DFT results

We ran DFT (LDA) on PbZn$_{3}$TeSe$_{3}$ (Pm) and found that its V/N is 25.1 Å³ per atom.
We ran MACE-MPA-0 (machine-learned potential) on Ti$_{2}$W$_{3}$C$_{5}$ (Amm2) and found that its G$_{Hill}$ is 155.7 GPa, its polycrystalline Young's modulus (Hill) is 407.3 GPa, its Poisson's ratio from the Hill-averaged bulk and shear moduli is 0.308, its longitudinal wave velocity of the polycrystalline aggregate is 7.067 km s⁻¹, its v$_{t}$ (polycrystal) is 3.724 km s⁻¹ and its Debye temperature from elastic constants is 566.8 K.
We ran DFT (r2SCAN) on HgIn2Se2Te2 (C2) and found that its lowest zone-center optical phonon frequency (negative if imaginary) is 35.55 cm^-1.
When Sn2STe3 (Cm) is calculated with HSE06+D3(BJ) (remark: doubtful: the gap is so narrow that the bands may be crossed or inverted), the calculated minimum direct energy gap is 0.636 eV.
We ran r²SCAN+D3(BJ) on Sr$_{2}$GaBiO$_{6}$ (C2/m) (remark: doubtful) and found that its hole eff. mass (directional harmonic avg.) is 1.707 m0.
We ran DFT (r2SCAN) on La2InSbTe6 (Cm) (remark: doubtful: it includes the strain energy of another functional's geometry) and found that its formation enthalpy is -0.98 eV atom⁻¹.
When Ge$_{2}$ZrTiO$_{8}$ (Cmm2) is calculated with GLLB-SC, the calculated band gap is 3.97 eV.
When Al4PAsSb2 (R3m) (+2.4% shear strain between [1-100] and [11-20]) is calculated with SOGGA11, the E$_{strain}$ is 1.348 meV atom⁻¹ and the shear stress τ is 0.659 GPa.
When hcp Ag (P6$_{3}$/mmc) (+2% biaxial strain in the (11-20) plane) is calculated with GFN1-xTB (tight binding) (remark: without LO-TO splitting), the highest optical phonon frequency at Γ is 143 cm^-1.
When ordered Si$_{0.5}$Ge$_{0.5}$ (P2$_{1}$) is calculated with AM05 (remark: doubtful: it includes the strain energy of another functional's geometry), the mixing energy relative to Ge and Si in the P43212 structure is 31.91 meV atom⁻¹.
When ScMoN$_{3}$ (Cmcm) is calculated with TASK, the calculated minimum direct energy gap is 0.906 eV.
We ran vdW-DF2 on Na$_{2}$PbOTe (P4/mmm) and found that its K$_{0}$ is 39 GPa.
We ran DFT (PBEsol) on BaSrSn$_{2}$Se$_{4}$ (P2/m) and found that its G$_{Hill}$ is 25.23 GPa, its polycrystalline Young's modulus (Hill) is 64.42 GPa, its Poisson's ratio from the Hill-averaged bulk and shear moduli is 0.277, its longitudinal wave velocity of the polycrystalline aggregate is 3.877 km s⁻¹ and its v$_{t}$ (polycrystal) is 2.155 km s⁻¹.
We ran DFT (LDA) on Cd3HgZn2Te3Se3 (Cm) and found that its V/N is 28.4 Å³ per atom.
We ran DFT (r2SCAN) on CdZnIn$_{4}$O$_{8}$ (R3m) (+1.6% biaxial strain in the (0001) plane) and found that its V/N is 13.5 Å³ per atom.
When Sr2BaAl (P4mm) (on the lattice of Sr2CaAl) is calculated with hybrid DFT (HSE06), the density of states within about 0.2 eV of the Fermi energy is 0.593 states/eV per atom and the average Fermi velocity is 3.324 10⁵ m/s.
When Sc$_{3}$VO$_{4}$Br$_{4}$ (Fmm2) (at 6 GPa) is calculated with HSE06+D3(BJ), the total magnetic moment per atom is 0.17 μB per atom.
We ran DFT (r2SCAN) on MgZn2Sc2O6 (R3m) (remark: without LO-TO splitting) and found that its highest optical phonon frequency at Γ is 695 cm^-1.
We ran DFT (r2SCAN) on K$_{3}$LuNb$_{2}$O$_{8}$ (P$\bar{3}$m1) and found that its m$_{e}$* is 1.06 m0.
When GaAl$_{2}$P$_{3}$ (P3m1) (at 8 GPa) is calculated with DFT (PBEsol), the calculated minimum direct energy gap is 2.393 eV.
We ran DFT (PBEsol) on Na$_{3}$ClF$_{2}$ (P$\bar{3}$m1) and found that its elastic stiffness constant C$_{33}$ is 61.66 GPa, its elastic stiffness constant C$_{44}$ is 26.77 GPa, its Poisson's ratio from the Hill-averaged bulk and shear moduli is 0.248, its longitudinal wave velocity of the polycrystalline aggregate is 5.170 km s⁻¹, its v$_{t}$ (polycrystal) is 2.992 km s⁻¹ and its Debye temperature from elastic constants is 397.9 K.
We ran MACE-MPA-0 (machine-learned potential) on epsilon-Au$_{3}$In (remark: without LO-TO splitting) and found that its highest optical phonon frequency at Γ is 125 cm^-1.
We ran G0W0+BSE on CsIO$_{3}$ (Pmn2$_{1}$) and found that its spectral reflectance at 589 nm is 10.55 % and its real part of the complex refractive index at 589 nm is 1.962.
We ran PET-OMAD-S+D3(BJ) (machine-learned potential) on Ba4Se2BrCl3 (Cm) and found that its lowest zone-center optical phonon frequency (negative if imaginary) is 45.25 cm^-1.